Compound	Space group	Functional	Average volume per atom [Å³ per atom]
Zr2GeSiO8	Imm2	revTPSS	10.9